{"formula": "LaGaSe2", "sg": "R-3m", "xc": "HSE", "computed E_g^dir [eV]": 2.12, "computed band gap with SOC [eV]": 1.39}
{"formula": "rhombohedral BrClK₂", "sg": "R3̄m, #166", "xc": "HSE", "computed E_g^dir [eV]": 5.86}